First-principles data

Task: estimate the DFT-PBEsol result for a (100) film of InSb (about 14 Å thick, with P for the outermost Sb).
Answer: density of states within about 0.2 eV of the Fermi level 0.495 states/eV per atom

Task: estimate the DFT (LDA) result for a TiTaSi₄(100) slab (space group Pmma) (3.6 Å film).
Answer: density of states within about 0.2 eV of the Fermi level 0.726 states/eV per atom

Q: What does MS2 give for a ZrTaCN(112̄0) slab (space group R3m) (4.8 Å film)?
A: The density of states within about 0.2 eV of the Fermi level is 0.470 states/eV per atom.

Q: What does DFT-PBE give for the (100) surface of VWSi4 (space group C2/m) (7.9 Å film)?
A: The density of states within about 0.2 eV of the Fermi level is 0.770 states/eV per atom.

Task: estimate the DFT-PBEsol result for a HfZrIn₂(010) slab (space group P2₁/m) (8.2 Å film).
Answer: density of states within about 0.2 eV of the Fermi level 0.946 states/eV per atom

Q: What does DFT-PBEsol give for a TiNb₂N₃(010) slab (space group Cmcm) (15.3 Å film)?
A: The density of states within about 0.2 eV of the Fermi level is 0.410 states/eV per atom.

Q: What does DFT (LDA) give for a (111) surface slab of iron (about 8 Å thick, with Ag for the outermost Fe)?
A: The density of states within about 0.2 eV of the Fermi level is 0.679 states/eV per atom, the spin polarisation near the Fermi level is -47.68 % and the largest spin moment on one atom is 2.746 μB.

Task: estimate the DFT-PBEsol result for CoNiAl₂ (space group Pmm2).
Answer: density of states within about 0.2 eV of the Fermi level 0.621 states/eV per atom and mean Fermi velocity 3.104 10⁵ m/s

Q: What does vdW-DF-C09 give for a HfMoN₂(112̄0) slab (space group P6̄m2) (4.5 Å film)?
A: The density of states within about 0.2 eV of the Fermi level is 0.548 states/eV per atom.

Task: estimate the DFT (LDA) result for Co₂Cu₂Al (space group Imm2).
Answer: density of states within about 0.2 eV of the Fermi level 0.690 states/eV per atom, spin polarisation near the Fermi level -37.41 % and largest spin moment on one atom 1.420 μB

Task: estimate the DFT-PBE result for a CaFe₂PAs(100) slab (space group I4mm) (7.8 Å film) (remark: doubtful).
Answer: density of states within about 0.2 eV of the Fermi level 1.139 states/eV per atom

Task: estimate the DFT (r2SCAN) result for a ditungsten carbide(001) slab (space group Pbcn) (5.2 Å film) (remark: doubtful).
Answer: density of states within about 0.2 eV of the Fermi level 0.361 states/eV per atom

Task: estimate the DFT (LDA) result for RhCo2 (space group P-3m1).
Answer: density of states within about 0.2 eV of the Fermi level 1.450 states/eV per atom, mean Fermi velocity 2.873 10⁵ m/s, spin polarisation near the Fermi level -23.69 % and largest spin moment on one atom 1.745 μB

Task: estimate the WC result for an YHg(110) slab (space group Pm3̄m) (15.6 Å film).
Answer: density of states within about 0.2 eV of the Fermi level 1.152 states/eV per atom

Q: What does DFT-PBE give for the (110) surface of InGaSe2 (space group P4/mmm) (8.6 Å film)?
A: The density of states within about 0.2 eV of the Fermi level is 0.409 states/eV per atom.

Task: estimate the DFT-PBE result for a two-dimensional crystal of NbW₃S₅Se₃ (space group Cm) (2 layers).
Answer: density of states within about 0.2 eV of the Fermi level 0.362 states/eV per atom

Q: What does DFT-PBE give for the (001) surface of V4GaS8 (space group F-43m) (9.7 Å film) (remark: doubtful)?
A: The density of states within about 0.2 eV of the Fermi level is 0.297 states/eV per atom and the spin polarisation near the Fermi level is -60.44 %.

Q: What does DFT-PBE give for Zr₃TiN₂ (space group Amm2)?
A: The density of states within about 0.2 eV of the Fermi level is 0.522 states/eV per atom, the shear modulus (Hill average) is 92.93 GPa and the Young's modulus (Hill average) is 237.7 GPa.

Q: What does DFT-PBE give for CrB-type ZrNi?
A: The density of states within about 0.2 eV of the Fermi level is 0.731 states/eV per atom and the mean Fermi velocity is 3.111 10⁵ m/s.

Task: estimate the DFT-PBEsol result for a Fe₂AsI(112̄0) slab (space group P6̄m2) (3.7 Å film).
Answer: density of states within about 0.2 eV of the Fermi level 1.153 states/eV per atom, spin polarisation near the Fermi level -79.01 % and largest spin moment on one atom 2.369 μB

Q: What does WC give for a Cu₃Pt(111) slab (space group Pm3̄m) (6.4 Å film) (remark: doubtful)?
A: The density of states within about 0.2 eV of the Fermi level is 0.360 states/eV per atom.

Q: What does DFT-PBEsol give for an alpha-molybdenum digermanide(010) slab (3.5 Å film)?
A: The density of states within about 0.2 eV of the Fermi level is 0.658 states/eV per atom.

Q: What does DFT (LDA) give for a Zr₂Ga(101) slab (space group I4/mcm) (10.5 Å film)?
A: The density of states within about 0.2 eV of the Fermi level is 1.015 states/eV per atom.

Task: estimate the DFT-PBEsol result for a zirconium nitride(101̄0) slab (space group P6₃/mmc) (8.2 Å film).
Answer: density of states within about 0.2 eV of the Fermi level 0.395 states/eV per atom

Q: What does rev-vdW-DF2 give for a (001) surface slab of thorium monoantimonide (about 13 Å thick)?
A: The density of states within about 0.2 eV of the Fermi level is 0.793 states/eV per atom.

Q: What does DFT-PBEsol give for a (001) surface slab of SnBi (about 10 Å thick)?
A: The density of states within about 0.2 eV of the Fermi level is 0.554 states/eV per atom.

Q: What does DFT (r2SCAN) give for a CsCl-type MgSc(110) slab (12.6 Å film)?
A: The density of states within about 0.2 eV of the Fermi level is 1.258 states/eV per atom.

Q: What does DFT-PBEsol give for an AgCuAl₂(110) slab (space group P4mm) (4.0 Å film) (remark: doubtful)?
A: The density of states within about 0.2 eV of the Fermi level is 0.388 states/eV per atom.

Q: What does DFT-PBE give for the (001) surface of pyrite-type PtBi2 (space group Pa-3) (13.4 Å film)?
A: The density of states within about 0.2 eV of the Fermi level is 0.357 states/eV per atom.

Task: estimate the r²SCAN+rVV10 result for a WMo₂(100) slab (space group Fmmm) (7.8 Å film).
Answer: density of states within about 0.2 eV of the Fermi level 0.887 states/eV per atom

Task: estimate the PW91 result for the (110) surface of Fe2RhCo (space group P4/mmm) (8.2 Å film).
Answer: density of states within about 0.2 eV of the Fermi level 0.690 states/eV per atom, spin polarisation near the Fermi level -55.56 % and largest spin moment on one atom 3.078 μB

Q: What does DFT (r2SCAN) give for a RuNiSnSi(100) slab (space group Pmn2₁) (5.5 Å film)?
A: The density of states within about 0.2 eV of the Fermi level is 0.542 states/eV per atom.